Relaxed structures from a DFT study of the gas-phase ligand exchange Hf(N(CH3)2)3Cp + AlH3 → HfH(N(CH3)2)3 + AlH2Cp

They can include metastable forms and fragments. Learned potentials proposed many of the starting structures.

The reactants' complex (1 Al, 11 C, 26 H, 1 Hf and 3 N atoms, singlet), relaxed in ωB97X-D3(BJ):
42
pbc="F F F"
Hf -0.414 0.064 0.147
C 2.282 -1.122 0.603
H 3.064 -1.615 1.207
H 1.682 -1.923 0.137
H 2.757 -0.542 -0.202
N 1.426 -0.257 1.435
C 2.186 0.901 1.906
H 1.585 1.493 2.608
H 2.483 1.548 1.061
H 3.105 0.585 2.431
C 1.256 2.064 -1.726
H 0.931 2.798 -0.978
H 2.365 2.08 -1.738
H 0.924 2.429 -2.72
N 0.745 0.738 -1.444
C 1.223 -0.183 -2.464
H 2.331 -0.203 -2.513
H 0.877 -1.207 -2.266
H 0.864 0.108 -3.472
C -1.48 -2.894 -0.598
H -1.097 -3.54 -1.413
H -2.558 -3.125 -0.48
H -0.971 -3.186 0.331
N -1.257 -1.494 -0.894
C -1.898 -1.121 -2.144
H -2.994 -1.281 -2.107
H -1.508 -1.709 -2.998
H -1.72 -0.058 -2.378
C -1.628 2.218 -0.12
H -1.562 2.705 -1.093
C -0.769 2.438 0.987
H 0.077 3.124 1.019
C -1.193 1.599 2.045
H -0.74 1.517 3.031
C -2.326 0.871 1.6
H -2.872 0.128 2.178
C -2.597 1.252 0.264
H -3.396 0.859 -0.364
Al 0.454 -1.338 2.689
H -0.808 -1.411 1.61
H 1.108 -2.789 2.823
H 0.064 -0.521 4.002

An intermediate (1 Al, 11 C, 26 H, 1 Hf and 3 N atoms, singlet), relaxed in ωB97X-D3(BJ):
42
pbc="F F F"
Hf 0.063 -0.069 -0.092
C 2.779 -0.029 1.381
H 3.623 0.657 1.173
H 2.118 0.466 2.11
H 3.193 -0.928 1.877
N 2.055 -0.366 0.17
C 2.891 -1.024 -0.814
H 2.315 -1.244 -1.726
H 3.303 -1.979 -0.435
H 3.748 -0.387 -1.111
C 1.291 1.77 -2.292
H 2.108 1.719 -1.556
H 1.705 1.479 -3.278
H 0.972 2.829 -2.376
N 0.197 0.905 -1.895
C -0.88 0.928 -2.867
H -0.53 0.615 -3.871
H -1.686 0.24 -2.567
H -1.317 1.941 -2.977
C -2.035 -2.329 -0.069
H -1.786 -3.358 0.254
H -2.943 -2.388 -0.701
H -2.297 -1.76 0.837
N -0.934 -1.704 -0.78
C -0.589 -2.42 -1.992
H -1.458 -2.503 -2.675
H -0.236 -3.448 -1.779
H 0.209 -1.893 -2.538
C -1.743 1.593 0.629
H -2.15 1.579 -0.385
C -0.486 2.184 1.028
H 0.222 2.686 0.363
C -0.391 2.103 2.42
H 0.433 2.469 3.033
C -1.573 1.457 2.912
H -1.923 1.5 3.95
C -2.401 1.154 1.783
H -3.38 0.673 1.824
Al -0.756 -0.501 3.27
H -0.141 -0.859 1.818
H 0.405 -0.311 4.344
H -1.996 -1.445 3.599
